DFT results

PtTe (R-3m), Sb on the Te site (SbTe), +1% (0001) epitaxial strain, dopant fraction 1/14; DFT-PBEsol; substitution energy E_sub 0.2 eV
MnFe₃ (Cmmm), (0 1 0) face, 7.9 Å thick film; DFT-PBEsol (remark: doubtful); density of states within about 0.2 eV of the Fermi energy 1.099 states/eV per atom; spin polarization near EF -2.20 %; largest local magnetic moment (spin contribution) 2.501 μ_B
InAl4Sb5 (R3m); PET-OMat-S (machine-learned potential); incompressibility 45 GPa
beta-NaFeO2-type MgSiN₂, (1 0 0) face, 8.0 Å thick film; DFT-PBE; E_vac − E_VBM 4.8 eV
Li₃AlGa₂O₆ (C2/m), (1 0 0) face, 8.4 Å thick film; DFT-PBEsol; work function φ 5.2 eV
MnFeNi₂ (P4mm), (1 1 0) face, 3.5 Å thick film; DFT-PBE; density of states within about 0.2 eV of the Fermi energy 1.220 states/eV per atom; spin polarization near EF -64.93 %
RbAlO2 (Pna21), (010) surface, 11.9 Å film; DFT-PBE; avg. NN distance rNN 2.027 Å; extent of the slab's atomic coordinates along the surface normal 11.10 Å; minimum nearest-neighbour distance 1.682 Å
Hf₃WC₄ (R-3m), neutral missing C atom (VC) (next to 6 Hf), 32-site supercell; DFT-PBE; mean outward relaxation of the nearest neighbours around the defect 0.065 Å; largest host-atom relaxation distance 0.083 Å
Li₂TaNbO₆ (R-3), (11-20) face, 10.4 Å thick film; DFT-PBE (remark: doubtful: the cells may differ in a second way, such as a distortion that only some of them made, so their differences needn't come from the stated change); specific surface energy 0.8 J m⁻²
W (Pm-3n); DFT-r2SCAN; density of states within about 0.2 eV of the Fermi energy 0.270 states/eV per atom
In₃GaSb₄ (P-43m); DFT-PBE; cell volume per atom 35 A^3/atom
Nb₂AlC MAX phase (P6₃/mmc), (10-10) face, 13.5 Å thick film; DFT-r2SCAN (remark: doubtful: it includes the strain energy of another functional's geometry); specific surface energy 3.0 J m⁻²
WMoN₂ (Pnnm), (1 0 0) face, 7.3 Å thick film; PBE+rVV10L; density of states within about 0.2 eV of the Fermi energy 0.418 states/eV per atom
Al₂Cu (Immm), (1 1 0) face, 11.3 Å thick film; EAM (force field); specific surface energy 1.2 J m⁻²
Al₂Se₃ (Cc), (0 1 0) face, 10.0 Å thick film; PBE0@PBE; E_vac − E_VBM 6.9 eV
SiGe (P-3m1), Pb on the Ge site (PbGe) (site 2 of 3), with 4.17% lead; DFT-PBE; unit cell dimension a 3.962 Å; lattice parameter c 19.61 Å; mean dopant–neighbour distance over the 4 closest atoms 2.588 Å; volume change per atom 1.445 %